Calculated properties

At the PBEsol ΔSCF on r²SCAN geometries level, a Hf atom (bonded to 5 O at 1.99 to 2.13 Å; 2.1 Å from the defect's centre; 3.1 Å into the monoclinic HfO2(010) from the electrode's outer plane) at an O vacancy (1.6 Å into the monoclinic HfO2(010) from the electrode's outer plane) in a stack of TiN(001)/m-HfO2(010)/TiN(001) (+7.5 O/nm²) (remark: atoms' shifts narrowly missed their lab check; one small model of the interface; a lower structure may be missing; a final state screened by an electron from the metal, up to 1 eV under the poorly screened one; the oxide's binding energies are probably too high) shows an offset of the solid's Fermi-referenced Hf 4f binding energy from the vacuum-referenced Hf 4f ionization energy of gaseous HfF4 of -8.66 eV.